Simulation summary

## N6NbTi5 (space group No. 12), (100)-oriented surface, 4.5 Å film
GGA-PBEsol results
remark: doubtful
mean density of states in a window of roughly ±0.2 eV centred on EF: 0.537 states/eV per atom